Relaxed structures from a DFT study of an Al vacancy near the interface of pseudomorphic Al0.5Ga0.5N on GaN(0001)

They can include metastable forms and reference structures, such as a clean host or a free molecule. Learned potentials proposed many of the starting structures, and made any amorphous part.

A periodic cell (Al39Ga120N160, charge +2, net moment 1 μB), relaxed in HSE06:
319
Lattice="12.7344 0 0 0 11.0283 0 0 0 25.6158" pbc="T T T"
N 4.752 4.653 0.617
N 6.324 7.368 0.603
N 3.163 1.86 0.672
N 6.348 1.866 0.713
N 9.527 1.856 0.678
N 12.713 1.857 0.727
N 1.562 4.612 0.682
N 7.937 4.619 0.666
N 11.12 4.614 0.723
N 3.155 7.382 0.718
N 9.52 7.371 0.723
N 12.699 7.371 0.69
N 1.565 10.135 0.74
N 4.752 10.135 0.693
N 7.939 10.129 0.732
N 11.115 10.125 0.684
Ga 4.75 0.949 1.347
Ga 11.117 0.934 1.347
Ga 3.166 3.706 1.309
Ga 6.335 3.715 1.318
Ga 9.524 3.691 1.344
Ga 1.554 6.445 1.346
Ga 4.75 6.459 1.332
Ga 7.916 6.452 1.326
Ga 6.337 9.202 1.334
Ga 1.577 0.951 1.362
Ga 7.941 0.95 1.36
Ga 12.716 3.694 1.36
Ga 11.12 6.449 1.365
Ga 3.161 9.223 1.366
Ga 9.537 9.213 1.367
Ga 12.703 9.207 1.355
N 1.578 0.94 3.307
N 4.758 0.936 3.294
N 7.941 0.937 3.303
N 11.122 0.933 3.298
N 3.173 3.698 3.269
N 6.343 3.7 3.272
N 9.527 3.692 3.293
N 12.717 3.693 3.306
N 1.571 6.45 3.294
N 11.122 6.449 3.307
N 4.759 6.452 3.278
N 7.931 6.452 3.276
N 3.168 9.208 3.306
N 6.347 9.199 3.283
N 9.534 9.206 3.307
N 12.714 9.206 3.304
Ga 3.17 1.862 3.935
Ga 6.348 1.862 3.931
Ga 9.534 1.855 3.943
Ga 12.716 1.853 3.941
Ga 1.58 4.61 3.933
Ga 4.757 4.614 3.929
Ga 7.936 4.613 3.928
Ga 11.123 4.609 3.941
Ga 3.166 7.367 3.935
Ga 6.346 7.367 3.938
Ga 9.527 7.365 3.938
Ga 12.716 7.368 3.945
Ga 1.573 10.127 3.942
Ga 4.761 10.127 3.939
Ga 7.938 10.124 3.937
Ga 11.125 10.126 3.948
N 9.538 1.85 5.894
N 12.722 1.848 5.893
N 3.174 1.853 5.888
N 6.356 1.854 5.886
N 1.583 4.606 5.887
N 4.764 4.609 5.883
N 7.944 4.608 5.883
N 11.129 4.606 5.893
N 3.174 7.362 5.888
N 6.354 7.363 5.889
N 9.535 7.362 5.891
N 12.723 7.362 5.896
N 1.581 10.12 5.894
N 4.766 10.121 5.891
N 7.944 10.119 5.89
N 11.129 10.12 5.898
Ga 1.582 0.931 6.527
Ga 4.765 0.931 6.525
Ga 7.946 0.93 6.527
Ga 11.131 0.93 6.53
Ga 3.175 3.688 6.527
Ga 6.355 3.689 6.527
Ga 9.537 3.688 6.527
Ga 12.724 3.687 6.526
Ga 1.582 6.443 6.527
Ga 4.764 6.444 6.53
Ga 7.945 6.443 6.529
Ga 11.129 6.444 6.53
Ga 3.174 9.2 6.529
Ga 6.356 9.2 6.53
Ga 9.537 9.2 6.531
Ga 12.724 9.201 6.53
N 1.587 0.925 8.485
N 4.771 0.923 8.482
N 7.952 0.922 8.486
N 11.137 0.925 8.485
N 3.181 3.683 8.484
N 6.361 3.684 8.488
N 9.543 3.683 8.484
N 12.729 3.682 8.484
N 1.589 6.439 8.484
N 4.771 6.439 8.489
N 7.952 6.439 8.487
N 11.135 6.439 8.488
N 3.18 9.194 8.489
N 6.362 9.193 8.488
N 9.543 9.194 8.491
N 12.73 9.196 8.485
Ga 3.18 1.843 9.113
Ga 6.361 1.842 9.115
Ga 9.547 1.843 9.112
Ga 12.73 1.843 9.117
Ga 1.588 4.601 9.113
Ga 4.769 4.601 9.122
Ga 7.955 4.603 9.119
Ga 11.138 4.599 9.116
Ga 3.179 7.356 9.122
Ga 6.363 7.357 9.123
Ga 9.544 7.355 9.123
Ga 12.732 7.358 9.114
Ga 1.587 10.114 9.117
Ga 4.773 10.114 9.118
Ga 7.951 10.112 9.122
Ga 11.14 10.115 9.115
N 0 1.837 11.079
N 3.187 1.838 11.073
N 6.365 1.836 11.077
N 9.555 1.839 11.072
N 1.595 4.596 11.072
N 4.774 4.598 11.089
N 7.963 4.601 11.084
N 11.144 4.593 11.079
N 3.187 7.349 11.089
N 9.548 7.348 11.091
N 0.005 7.354 11.074
N 6.371 7.353 11.089
N 1.591 10.107 11.079
N 4.782 10.107 11.083
N 7.954 10.105 11.09
N 11.148 10.11 11.075
Ga 1.595 0.918 11.7
Ga 4.774 0.918 11.709
Ga 7.963 0.922 11.695
Ga 11.144 0.917 11.709
Ga 0.005 3.676 11.7
Ga 3.179 3.673 11.709
Ga 6.37 3.675 11.697
Ga 9.555 3.673 11.707
Ga 1.591 6.429 11.71
Ga 4.782 6.436 11.717
Ga 7.956 6.434 11.725
Ga 11.151 6.432 11.699
Ga 0.002 9.187 11.713
Ga 3.185 9.191 11.701
Ga 6.365 9.184 11.726
Ga 9.558 9.192 11.698
N 1.628 0.927 13.661
N 4.75 0.896 13.682
N 7.999 0.933 13.656
N 11.123 0.895 13.683
N 0.041 3.689 13.661
N 3.155 3.652 13.681
N 6.405 3.684 13.656
N 9.534 3.652 13.68
N 1.571 6.41 13.682
N 4.821 6.449 13.696
N 7.933 6.416 13.72
N 11.189 6.445 13.662
N 3.218 9.202 13.662
N 6.343 9.16 13.723
N 9.595 9.205 13.661
N 12.715 9.164 13.689
Al 7.97 4.574 14.243
Ga 0.012 1.835 14.269
Al 3.185 1.83 14.253
Ga 6.376 1.829 14.263
Al 9.563 1.831 14.251
Al 1.598 4.592 14.261
Ga 4.781 4.574 14.258
Ga 11.158 4.59 14.268
Al 0.016 7.345 14.264
Al 6.374 7.343 14.301
Ga 3.183 7.352 14.266
Ga 9.58 7.353 14.257
Ga 1.602 10.104 14.276
Al 4.768 10.108 14.255
Ga 7.982 10.113 14.255
Al 11.158 10.105 14.256
N 7.948 4.545 16.145
N 0.043 1.846 16.234
N 3.154 1.806 16.153
N 6.407 1.837 16.227
N 9.537 1.807 16.155
N 1.57 4.579 16.166
N 4.809 4.577 16.218
N 11.188 4.604 16.236
N 12.731 7.323 16.173
N 3.215 7.36 16.233
N 9.622 7.364 16.23
N 1.637 10.109 16.247
N 4.734 10.09 16.164
N 8.015 10.127 16.228
N 11.13 10.08 16.161
N 6.351 7.32 16.304
Ga 8.05 6.37 16.728
Ga 6.369 9.265 16.737
Al 1.605 0.908 16.792
Ga 4.766 0.924 16.794
Al 7.982 0.926 16.785
Ga 11.154 0.903 16.792
Ga 3.172 3.649 16.799
Ga 9.572 3.648 16.788
Al 0.023 3.669 16.793
Al 6.381 3.658 16.782
Ga 1.603 6.42 16.825
Al 4.721 6.37 16.758
Al 11.188 6.423 16.795
Ga 0.008 9.175 16.803
Al 3.192 9.171 16.815
Al 9.582 9.19 16.785
N 1.633 0.913 18.689
N 8.008 0.92 18.686
N 3.15 3.638 18.743
N 0.051 3.688 18.694
N 6.43 3.677 18.666
N 4.812 6.4 18.675
N 7.972 6.395 18.742
N 11.215 6.444 18.701
Al 6.385 7.329 18.683
N 3.239 9.166 18.735
N 9.598 9.197 18.691
N 4.753 0.891 18.758
N 11.126 0.885 18.757
N 9.541 3.644 18.755
N 1.625 6.42 18.817
N 6.347 9.172 18.755
N 12.718 9.156 18.771
Ga 0.022 1.831 19.321
Al 3.177 1.825 19.323
Ga 6.388 1.835 19.321
Al 9.564 1.818 19.309
Al 1.609 4.577 19.334
Al 7.966 4.562 19.293
Ga 11.173 4.584 19.32
Al 0.04 7.341 19.342
Ga 9.599 7.35 19.297
Ga 1.609 10.099 19.333
Al 4.771 10.107 19.316
Ga 7.989 10.106 19.304
Al 11.158 10.096 19.325
Ga 4.799 4.542 19.384
Ga 3.285 7.319 19.404
N 3.107 1.773 21.21
N 9.534 1.792 21.207
N 4.808 4.366 21.238
N 7.941 4.544 21.194
N 1.556 4.566 21.228
N 0.03 7.321 21.24
N 4.724 10.117 21.214
N 11.107 10.067 21.223
N 0.024 1.844 21.287
N 6.436 1.805 21.285
N 11.18 4.606 21.29
N 9.611 7.357 21.275
N 1.621 10.102 21.3
N 7.988 10.092 21.281
N 3.369 7.354 21.517
Ga 4.745 0.992 21.849
Ga 3.187 3.653 21.825
Al 6.349 3.651 21.834
Al 1.579 0.91 21.866
Al 7.991 0.932 21.863
Ga 11.147 0.895 21.863
Ga 9.583 3.617 21.855
Al 0.013 3.664 21.864
Ga 8.257 6.222 21.946
Ga 1.616 6.37 21.926
Al 11.219 6.421 21.863
Al 9.567 9.184 21.874
Ga 12.73 9.174 21.878
Al 3.189 9.261 21.924
Ga 6.316 9.495 21.961
N 4.643 7.06 22.142
N 4.662 6.665 23.509
N 6.387 3.722 23.733
N 4.724 0.929 23.807
N 11.09 0.91 23.817
N 1.599 0.961 23.759
N 7.985 0.954 23.753
N 0.009 3.709 23.756
N 3.107 3.672 23.796
N 9.493 3.673 23.806
N 7.879 6.436 23.776
N 11.144 6.466 23.751
N 6.316 9.226 23.819
N 9.568 9.222 23.758
N 12.678 9.183 23.83
N 3.181 9.279 23.793
N 1.506 6.423 23.855
Ga 4.732 4.608 24.253
Al 6.32 7.403 24.33
Al 3.152 1.859 24.395
Ga 6.355 1.862 24.388
Al 9.537 1.85 24.406
Ga 12.717 1.859 24.399
Al 1.557 4.597 24.412
Al 7.923 4.583 24.407
Ga 11.131 4.607 24.399
Ga 3.071 7.434 24.415
Ga 9.552 7.389 24.415
Al 12.689 7.368 24.42
Ga 7.98 10.149 24.424
Al 11.126 10.126 24.41
Ga 1.55 10.158 24.419
Al 4.724 10.162 24.438

A periodic cell (Al39Ga120N160, charge +1), relaxed in HSE06:
319
Lattice="12.7344 0 0 0 11.0283 0 0 0 25.6158" pbc="T T T"
N 0.001 1.841 0.729
N 3.18 1.836 0.686
N 6.37 1.838 0.732
N 9.549 1.838 0.684
N 1.589 4.595 0.691
N 4.777 4.588 0.736
N 7.958 4.595 0.692
N 11.144 4.597 0.73
N 3.177 7.359 0.736
N 6.374 7.358 0.697
N 9.554 7.354 0.731
N 12.73 7.352 0.686
N 1.591 10.113 0.73
N 4.773 10.11 0.691
N 7.963 10.112 0.731
N 11.14 10.109 0.682
Ga 11.137 0.916 1.344
Ga 9.549 3.672 1.348
Ga 12.726 9.189 1.346
Ga 1.593 0.924 1.361
Ga 4.769 0.919 1.35
Ga 7.967 0.924 1.361
Ga 0.001 3.678 1.361
Ga 3.172 3.669 1.352
Ga 6.377 3.675 1.365
Ga 1.579 6.429 1.352
Ga 4.779 6.437 1.355
Ga 7.962 6.428 1.355
Ga 11.148 6.436 1.361
Ga 3.186 9.201 1.365
Ga 6.364 9.198 1.355
Ga 9.558 9.195 1.36
N 1.593 0.921 3.309
N 4.773 0.919 3.303
N 7.96 0.921 3.31
N 11.14 0.918 3.3
N 0.001 3.678 3.31
N 3.18 3.675 3.303
N 6.369 3.677 3.312
N 9.549 3.676 3.302
N 1.588 6.433 3.303
N 4.776 6.435 3.304
N 7.957 6.432 3.305
N 11.144 6.435 3.31
N 3.184 9.193 3.311
N 6.365 9.191 3.305
N 9.552 9.192 3.309
N 12.732 9.19 3.301
Ga 3.183 1.839 3.947
Ga 6.366 1.837 3.944
Ga 9.552 1.839 3.945
Ga 12.732 1.838 3.942
Ga 1.591 4.596 3.946
Ga 4.774 4.596 3.941
Ga 7.96 4.595 3.947
Ga 11.141 4.595 3.943
Ga -0.001 7.354 3.946
Ga 3.182 7.352 3.941
Ga 6.367 7.353 3.945
Ga 9.55 7.353 3.944
Ga 1.589 10.11 3.943
Ga 4.775 10.112 3.948
Ga 7.959 10.11 3.944
Ga 11.143 10.111 3.945
N 3.183 1.839 5.899
N 6.366 1.838 5.898
N 9.55 1.839 5.898
N 12.733 1.838 5.896
N 1.591 4.596 5.899
N 4.774 4.596 5.896
N 7.958 4.596 5.899
N 11.141 4.596 5.897
N -0.001 7.353 5.899
N 3.183 7.352 5.895
N 6.366 7.353 5.897
N 9.55 7.353 5.897
N 1.59 10.11 5.897
N 4.774 10.11 5.899
N 7.958 10.11 5.897
N 11.142 10.11 5.898
Ga 1.59 0.919 6.533
Ga 4.774 0.92 6.534
Ga 7.958 0.919 6.533
Ga 11.142 0.92 6.532
Ga 3.183 3.677 6.533
Ga 6.365 3.677 6.533
Ga 9.55 3.677 6.533
Ga 12.733 3.676 6.532
Ga 1.591 6.434 6.533
Ga 4.774 6.434 6.533
Ga 7.958 6.434 6.533
Ga 11.141 6.433 6.533
Ga -0.001 9.191 6.533
Ga 3.182 9.19 6.533
Ga 6.366 9.191 6.533
Ga 9.55 9.191 6.533
N 1.59 0.919 8.489
N 4.774 0.919 8.488
N 7.957 0.919 8.49
N 11.141 0.919 8.487
N 3.182 3.677 8.488
N 6.365 3.676 8.49
N 9.549 3.676 8.487
N 12.733 3.676 8.489
N 1.591 6.434 8.487
N 4.774 6.433 8.49
N 7.957 6.434 8.488
N 11.141 6.433 8.49
N 3.182 9.19 8.49
N 6.366 9.19 8.488
N 9.549 9.19 8.49
N 12.733 9.191 8.487
Ga 3.183 1.839 9.119
Ga 6.365 1.838 9.122
Ga 9.55 1.839 9.119
Ga 12.732 1.838 9.121
Ga 1.591 4.596 9.119
Ga 4.773 4.595 9.123
Ga 7.958 4.596 9.12
Ga 11.14 4.595 9.121
Ga 0 7.353 9.119
Ga 3.181 7.352 9.123
Ga 6.367 7.353 9.12
Ga 9.548 7.352 9.122
Ga 1.589 10.109 9.122
Ga 4.775 10.11 9.12
Ga 7.956 10.109 9.122
Ga 11.142 10.11 9.119
N 3.184 1.84 11.076
N 6.363 1.837 11.081
N 9.552 1.839 11.075
N 12.73 1.836 11.081
N 1.592 4.596 11.076
N 4.771 4.594 11.083
N 7.959 4.597 11.077
N 11.138 4.594 11.08
N 0.001 7.354 11.076
N 3.18 7.351 11.083
N 6.367 7.353 11.077
N 9.546 7.351 11.082
N 1.588 10.108 11.081
N 4.776 10.11 11.077
N 7.954 10.108 11.082
N 11.143 10.111 11.075
Ga 1.591 0.92 11.703
Ga 4.771 0.918 11.713
Ga 7.96 0.92 11.703
Ga 11.139 0.918 11.715
Ga -0.001 3.677 11.703
Ga 3.179 3.675 11.715
Ga 6.367 3.677 11.704
Ga 9.547 3.674 11.713
Ga 1.587 6.432 11.715
Ga 4.775 6.434 11.706
Ga 7.955 6.432 11.715
Ga 11.143 6.434 11.703
Ga 3.183 9.191 11.704
Ga 6.363 9.189 11.716
Ga 9.551 9.192 11.703
Ga 12.73 9.189 11.714
N 1.62 0.937 13.659
N 4.743 0.902 13.681
N 7.989 0.937 13.659
N 11.111 0.901 13.684
N 0.028 3.693 13.658
N 3.152 3.659 13.685
N 6.395 3.694 13.662
N 9.52 3.658 13.682
N 1.56 6.416 13.685
N 7.927 6.417 13.686
N 4.804 6.451 13.665
N 11.172 6.45 13.659
N 3.212 9.208 13.662
N 6.336 9.172 13.686
N 9.581 9.209 13.659
N 12.702 9.173 13.683
Ga 0 1.84 14.272
Al 3.18 1.836 14.257
Ga 6.368 1.838 14.27
Al 9.549 1.838 14.259
Al 1.587 4.594 14.256
Ga 4.776 4.596 14.272
Al 7.958 4.593 14.255
Ga 11.143 4.596 14.271
Ga 3.183 7.354 14.272
Al 6.365 7.352 14.261
Ga 9.554 7.355 14.269
Al 12.73 7.353 14.257
Ga 1.59 10.112 14.27
Al 4.772 10.111 14.255
Ga 7.963 10.112 14.269
Al 11.14 10.109 14.26
N 3.149 1.817 16.157
N 9.519 1.819 16.159
N 0.026 1.855 16.233
N 6.395 1.852 16.232
N 1.554 4.574 16.154
N 4.802 4.611 16.241
N 7.929 4.574 16.153
N 11.169 4.612 16.233
N 6.333 7.334 16.167
N 12.698 7.335 16.156
N 3.21 7.369 16.241
N 9.581 7.37 16.23
N 1.616 10.127 16.232
N 4.741 10.095 16.154
N 7.99 10.127 16.231
N 11.109 10.091 16.16
Al 1.592 0.923 16.79
Ga 4.765 0.917 16.794
Al 7.966 0.923 16.79
Ga 11.132 0.913 16.796
Al 0 3.678 16.791
Ga 3.165 3.667 16.785
Al 6.378 3.675 16.782
Ga 9.543 3.669 16.795
Ga 1.573 6.425 16.784
Al 4.777 6.436 16.784
Ga 7.959 6.423 16.781
Al 11.146 6.435 16.789
Al 3.186 9.202 16.782
Ga 6.358 9.197 16.781
Al 9.556 9.193 16.791
Ga 12.723 9.186 16.795
N 1.622 0.941 18.688
N 7.995 0.939 18.689
N 0.03 3.695 18.69
N 3.142 3.656 18.748
N 6.409 3.693 18.68
N 1.552 6.409 18.748
N 7.933 6.408 18.744
N 4.805 6.452 18.712
N 11.174 6.451 18.688
N 3.217 9.221 18.68
N 6.332 9.183 18.744
N 9.583 9.208 18.692
N 4.743 0.906 18.762
N 11.11 0.899 18.761
N 9.519 3.657 18.76
N 12.702 9.171 18.761
Ga 0.003 1.842 19.323
Al 3.173 1.833 19.319
Ga 6.38 1.84 19.319
Al 9.547 1.834 19.323
Al 1.579 4.59 19.316
Ga 4.781 4.59 19.272
Al 7.957 4.59 19.318
Ga 11.149 4.6 19.322
Al 12.723 7.349 19.319
Ga 3.18 7.362 19.272
Al 6.373 7.357 19.255
Ga 9.56 7.355 19.32
Ga 1.594 10.119 19.32
Al 4.769 10.112 19.318
Ga 7.969 10.117 19.32
Al 11.136 10.105 19.325
N 6.585 7.479 21.137
N 3.136 1.8 21.22
N 9.521 1.82 21.221
N 4.806 4.297 21.203
N 1.546 4.571 21.22
N 7.932 4.571 21.222
N 12.679 7.334 21.218
N 2.94 7.529 21.202
N 4.74 10.098 21.223
N 11.105 10.089 21.222
N 6.413 1.831 21.289
N 0.022 1.861 21.29
N 11.172 4.615 21.291
N 9.593 7.369 21.288
N 1.6 10.147 21.288
N 8.002 10.136 21.288
Al 1.575 0.929 21.865
Ga 4.767 0.927 21.863
Al 7.984 0.918 21.864
Ga 11.132 0.91 21.861
Ga 3.11 3.633 21.884
Al 6.443 3.627 21.889
Ga 9.557 3.663 21.864
Al 12.724 3.674 21.864
Ga 1.516 6.396 21.884
Ga 8.004 6.395 21.889
Al 11.144 6.432 21.865
Al 9.559 9.191 21.863
Ga 12.716 9.186 21.861
Al 3.174 9.282 21.888
Ga 6.359 9.252 21.888
N 1.621 0.942 23.759
N 4.741 0.901 23.822
N 7.999 0.941 23.76
N 11.108 0.9 23.821
N 0.034 3.698 23.759
N 3.139 3.65 23.826
N 6.412 3.692 23.767
N 9.517 3.658 23.822
N 1.547 6.41 23.826
N 7.934 6.411 23.829
N 11.177 6.452 23.759
N 3.218 9.224 23.767
N 6.336 9.182 23.829
N 9.586 9.21 23.759
N 12.699 9.17 23.821
N 4.806 6.452 24.024
Ga 0 1.844 24.397
Al 3.173 1.825 24.41
Ga 6.379 1.828 24.404
Al 9.552 1.838 24.405
Ga 4.779 4.539 24.406
Al 1.58 4.59 24.418
Al 7.963 4.591 24.419
Ga 11.148 4.598 24.399
Ga 3.135 7.386 24.406
Al 6.422 7.385 24.427
Ga 9.57 7.361 24.402
Al 12.719 7.354 24.409
Ga 1.582 10.122 24.402
Al 4.772 10.114 24.418
Ga 7.979 10.122 24.402
Al 11.139 10.11 24.402

A periodic cell (Al39Ga120N160, charge +1, net moment 4 μB), relaxed in HSE06:
319
Lattice="12.7344 0 0 0 11.0283 0 0 0 25.6158" pbc="T T T"
N 0.001 1.841 0.729
N 3.181 1.836 0.686
N 6.371 1.838 0.731
N 9.55 1.839 0.684
N 1.589 4.595 0.69
N 4.778 4.588 0.737
N 7.959 4.595 0.692
N 11.145 4.598 0.73
N 3.178 7.36 0.737
N 6.376 7.359 0.701
N 9.555 7.355 0.732
N 12.732 7.352 0.685
N 1.592 10.113 0.73
N 4.774 10.111 0.691
N 7.963 10.113 0.731
N 11.141 10.109 0.682
Ga 11.138 0.916 1.344
Ga 9.55 3.672 1.348
Ga 12.727 9.189 1.346
Ga 1.593 0.924 1.36
Ga 4.77 0.92 1.35
Ga 7.968 0.924 1.362
Ga 0.002 3.679 1.361
Ga 3.173 3.67 1.352
Ga 6.378 3.676 1.366
Ga 1.58 6.43 1.352
Ga 4.781 6.438 1.355
Ga 7.964 6.428 1.356
Ga 11.149 6.436 1.361
Ga 3.187 9.202 1.365
Ga 6.365 9.199 1.356
Ga 9.559 9.195 1.361
N 1.593 0.921 3.309
N 4.773 0.92 3.303
N 7.961 0.921 3.31
N 11.14 0.919 3.3
N 0.001 3.678 3.309
N 3.181 3.676 3.303
N 6.369 3.678 3.312
N 9.549 3.676 3.302
N 1.589 6.433 3.303
N 4.777 6.435 3.304
N 7.958 6.433 3.306
N 11.144 6.435 3.31
N 3.185 9.193 3.311
N 6.365 9.192 3.306
N 9.553 9.192 3.31
N 12.732 9.19 3.3
Ga 3.184 1.839 3.947
Ga 6.367 1.838 3.944
Ga 9.553 1.839 3.945
Ga 12.732 1.838 3.941
Ga 1.591 4.596 3.946
Ga 4.774 4.596 3.941
Ga 7.961 4.596 3.948
Ga 11.142 4.596 3.943
Ga 0 7.354 3.946
Ga 3.183 7.353 3.941
Ga 6.368 7.354 3.945
Ga 9.551 7.354 3.944
Ga 1.589 10.11 3.943
Ga 4.776 10.112 3.948
Ga 7.96 10.111 3.944
Ga 11.144 10.111 3.945
N -0.001 1.839 5.896
N 3.183 1.839 5.899
N 6.366 1.839 5.898
N 9.55 1.839 5.898
N 1.591 4.596 5.899
N 4.774 4.596 5.896
N 7.959 4.596 5.899
N 11.142 4.596 5.897
N 0 7.353 5.899
N 3.183 7.353 5.895
N 6.366 7.353 5.897
N 9.55 7.353 5.898
N 1.591 10.11 5.896
N 4.775 10.11 5.9
N 7.958 10.11 5.898
N 11.142 10.11 5.898
Ga 1.59 0.919 6.533
Ga 4.775 0.92 6.534
Ga 7.958 0.92 6.533
Ga 11.142 0.92 6.532
Ga -0.001 3.676 6.532
Ga 3.183 3.677 6.533
Ga 6.366 3.677 6.533
Ga 9.55 3.677 6.533
Ga 1.592 6.434 6.533
Ga 4.774 6.434 6.533
Ga 7.958 6.434 6.533
Ga 11.142 6.434 6.533
Ga -0.001 9.191 6.533
Ga 3.182 9.19 6.533
Ga 6.367 9.191 6.533
Ga 9.55 9.191 6.533
N 1.59 0.919 8.489
N 4.774 0.919 8.488
N 7.957 0.919 8.49
N 11.141 0.919 8.486
N 3.183 3.677 8.487
N 6.365 3.677 8.49
N 9.549 3.677 8.487
N 12.733 3.676 8.489
N 1.591 6.434 8.487
N 4.774 6.433 8.49
N 7.957 6.434 8.488
N 11.141 6.434 8.49
N -0.001 9.191 8.487
N 3.182 9.19 8.49
N 6.366 9.19 8.488
N 9.549 9.191 8.49
Ga 3.183 1.839 9.119
Ga 6.365 1.838 9.122
Ga 9.551 1.839 9.119
Ga 12.732 1.838 9.121
Ga 1.591 4.596 9.119
Ga 4.773 4.595 9.123
Ga 7.959 4.596 9.12
Ga 11.14 4.595 9.121
Ga 0 7.353 9.119
Ga 3.181 7.352 9.122
Ga 6.367 7.353 9.12
Ga 9.548 7.352 9.122
Ga 1.589 10.109 9.122
Ga 4.775 10.11 9.12
Ga 7.956 10.109 9.122
Ga 11.142 10.11 9.119
N 3.184 1.84 11.075
N 6.363 1.837 11.081
N 9.552 1.839 11.075
N 12.73 1.837 11.08
N 1.592 4.597 11.076
N 4.771 4.594 11.083
N 7.959 4.597 11.077
N 11.138 4.594 11.08
N 0.001 7.354 11.075
N 3.18 7.351 11.083
N 6.367 7.353 11.077
N 9.546 7.351 11.081
N 1.588 10.108 11.081
N 4.776 10.11 11.077
N 7.954 10.108 11.082
N 11.143 10.111 11.075
Ga 1.591 0.92 11.703
Ga 4.771 0.918 11.713
Ga 7.96 0.92 11.703
Ga 11.139 0.918 11.715
Ga -0.001 3.677 11.703
Ga 3.179 3.675 11.715
Ga 6.367 3.677 11.704
Ga 9.547 3.674 11.713
Ga 1.588 6.432 11.715
Ga 4.775 6.435 11.706
Ga 7.955 6.432 11.715
Ga 11.143 6.434 11.703
Ga 3.183 9.191 11.704
Ga 6.363 9.189 11.715
Ga 9.551 9.192 11.703
Ga 12.73 9.189 11.714
N 1.62 0.937 13.659
N 4.743 0.902 13.681
N 7.989 0.937 13.659
N 11.111 0.901 13.683
N 0.028 3.693 13.658
N 3.152 3.659 13.685
N 6.395 3.694 13.662
N 9.52 3.658 13.682
N 1.56 6.417 13.685
N 7.927 6.417 13.686
N 4.804 6.451 13.665
N 11.171 6.45 13.658
N 3.211 9.208 13.662
N 6.336 9.172 13.686
N 9.581 9.209 13.658
N 12.701 9.173 13.682
Ga -0.001 1.84 14.271
Al 3.18 1.836 14.257
Ga 6.368 1.837 14.27
Al 9.549 1.838 14.259
Al 1.587 4.594 14.255
Ga 4.776 4.596 14.272
Al 7.958 4.593 14.255
Ga 11.143 4.596 14.271
Ga 3.183 7.354 14.272
Al 6.365 7.352 14.261
Ga 9.554 7.355 14.269
Al 12.73 7.353 14.257
Ga 1.59 10.112 14.27
Al 4.772 10.111 14.255
Ga 7.963 10.112 14.269
Al 11.14 10.109 14.26
N 3.149 1.817 16.156
N 9.519 1.819 16.158
N 0.025 1.855 16.233
N 6.395 1.852 16.231
N 1.554 4.574 16.153
N 4.802 4.612 16.241
N 7.929 4.574 16.152
N 11.169 4.612 16.233
N 6.332 7.334 16.168
N 12.698 7.335 16.156
N 3.21 7.369 16.241
N 9.58 7.37 16.23
N 1.616 10.127 16.231
N 4.741 10.095 16.153
N 7.99 10.127 16.23
N 11.109 10.091 16.159
Al 1.592 0.922 16.789
Ga 4.765 0.917 16.794
Al 7.966 0.923 16.79
Ga 11.132 0.913 16.796
Al 0 3.677 16.79
Ga 3.164 3.666 16.784
Al 6.378 3.675 16.781
Ga 9.543 3.669 16.795
Ga 1.572 6.424 16.784
Al 4.777 6.435 16.785
Ga 7.959 6.423 16.78
Al 11.146 6.435 16.789
Al 3.185 9.202 16.782
Ga 6.358 9.197 16.781
Al 9.556 9.193 16.791
Ga 12.723 9.186 16.795
N 1.621 0.941 18.688
N 7.995 0.939 18.688
N 0.029 3.695 18.69
N 3.14 3.655 18.747
N 6.409 3.693 18.678
N 1.551 6.409 18.746
N 7.933 6.408 18.743
N 4.805 6.452 18.715
N 11.174 6.451 18.687
N 3.217 9.222 18.679
N 6.332 9.184 18.744
N 9.583 9.208 18.692
N 4.743 0.906 18.762
N 11.11 0.899 18.76
N 9.519 3.657 18.76
N 12.702 9.171 18.761
Ga 0.003 1.842 19.323
Al 3.172 1.833 19.319
Ga 6.38 1.84 19.318
Al 9.547 1.834 19.323
Al 1.579 4.59 19.315
Ga 4.781 4.587 19.271
Al 7.957 4.59 19.318
Ga 11.148 4.6 19.322
Al 12.723 7.349 19.319
Ga 3.178 7.363 19.271
Al 6.374 7.358 19.255
Ga 9.561 7.355 19.32
Ga 1.594 10.119 19.319
Al 4.768 10.111 19.318
Ga 7.969 10.117 19.32
Al 11.136 10.105 19.325
N 6.592 7.484 21.136
N 3.135 1.798 21.219
N 9.521 1.82 21.221
N 4.805 4.287 21.198
N 1.546 4.571 21.219
N 7.931 4.571 21.222
N 12.678 7.335 21.217
N 2.932 7.533 21.198
N 4.74 10.096 21.223
N 11.105 10.089 21.222
N 6.414 1.83 21.289
N 0.021 1.861 21.29
N 11.171 4.615 21.29
N 9.594 7.369 21.288
N 1.599 10.148 21.288
N 8.003 10.136 21.288
Al 1.574 0.929 21.865
Ga 4.767 0.927 21.863
Al 7.985 0.918 21.864
Ga 11.132 0.91 21.861
Ga 3.11 3.632 21.883
Al 6.443 3.625 21.888
Ga 9.557 3.663 21.864
Al 12.724 3.674 21.863
Ga 1.515 6.396 21.883
Ga 8.005 6.396 21.89
Al 11.144 6.432 21.865
Al 9.56 9.191 21.862
Ga 12.715 9.186 21.861
Al 3.172 9.283 21.887
Ga 6.361 9.253 21.889
N 1.622 0.942 23.759
N 4.742 0.902 23.822
N 8 0.942 23.76
N 11.109 0.9 23.821
N 0.035 3.699 23.759
N 3.14 3.651 23.826
N 6.413 3.692 23.766
N 9.518 3.659 23.822
N 1.548 6.41 23.826
N 7.934 6.412 23.83
N 11.178 6.452 23.759
N 3.218 9.224 23.766
N 6.337 9.182 23.83
N 9.587 9.21 23.759
N 12.7 9.17 23.821
N 4.809 6.454 24.033
Ga 0 1.844 24.397
Al 3.174 1.826 24.409
Ga 6.379 1.828 24.404
Al 9.552 1.839 24.405
Ga 4.78 4.54 24.407
Al 1.58 4.59 24.417
Al 7.963 4.592 24.419
Ga 11.148 4.599 24.399
Ga 3.137 7.386 24.406
Al 6.424 7.386 24.432
Ga 9.571 7.361 24.403
Al 12.72 7.354 24.409
Ga 1.583 10.123 24.402
Al 4.773 10.114 24.418
Ga 7.98 10.123 24.403
Al 11.139 10.11 24.402
